DFT results

With LCBOP (force field), we obtain for a two-dimensional crystal of C (uniaxial ΔL/L<sub>0</sub> = -2% along the in-plane direction orthogonal to a shortest lattice vector) an energy relative to the unstrained cell of 10.58 meV/atom and a uniaxial stress, positive in tension of -6.522 N/m.

With MACE-MPA-0 (machine-learned potential), we obtain for Co<sub>2</sub>FePd (P2<sub>1</sub>/m, No. 11) ((001) biaxial strain, ε = -2.25%) an energy relative to the unstrained cell of 2.994 meV/atom and a mean in-plane stress, positive in tension of -2.108 GPa.

With GGA-PBEsol, we obtain for Ba<sub>2</sub>O<sub>6</sub>TiZr (P4/mmm, No. 123) (+2% uniaxial strain parallel to [001]) an energy relative to the unstrained cell of 4.392 meV/atom and a uniaxial stress, positive in tension of 5.093 GPa.

Calculations on alpha-cristobalite O<sub>2</sub>Si (P4<sub>1</sub>2<sub>1</sub>2, No. 92) (+2% uniaxial strain parallel to [110]) with BKS (force field) yield an energy relative to the unstrained cell of 1.015 meV/atom and a uniaxial stress, positive in tension of 1.246 GPa.